Simulation summary

DFT-PBEsol predicts that C2 N3 V2 W3 (Pm) has a density of states within about 0.2 eV of the Fermi energy of 0.196 states/eV per atom.
DFT-PBE gives Ir1 O4 Ti1 (Cmmm) (uniaxial [001] strain of +0.5%) a density of states within about 0.2 eV of the Fermi energy of 0.377 states/eV per atom.
DFT-PBEsol predicts that CuSn4 (I4/mmm) (on the lattice of CuIn4) has a density of states within about 0.2 eV of the Fermi energy of 0.453 states/eV per atom.
DFT-PBEsol gives As1 Mo1 (P6₃/mmc) (lattice fixed to that of CrAs) a density of states within about 0.2 eV of the Fermi energy of 1.142 states/eV per atom and a ⟨vF⟩ of 3.212 10⁵ m/s.
DFT (LDA) predicts that As2 Mn1 V1 (P3̄m1) has a density of states within about 0.2 eV of the Fermi energy of 0.858 states/eV per atom, a ⟨vF⟩ of 2.472 10⁵ m/s, a degree of spin polarisation around EF of -11.99 % and a largest on-site spin moment of 2.479 μB.
DFT-r2SCAN predicts that zinc-blende TaC has a density of states within about 0.2 eV of the Fermi energy of 0.313 states/eV per atom and a ⟨vF⟩ of 7.722 10⁵ m/s.
DFT (LDA) gives C3 Ta2 V1 (Immm) (+1.2% biaxial strain parallel to (001)) a density of states within about 0.2 eV of the Fermi energy of 0.457 states/eV per atom.
r2SCAN+SOC predicts that Hf3Zr (Pmm2) (at 2 GPa) has a density of states within about 0.2 eV of the Fermi energy of 0.686 states/eV per atom and a ⟨vF⟩ of 3.766 10⁵ m/s.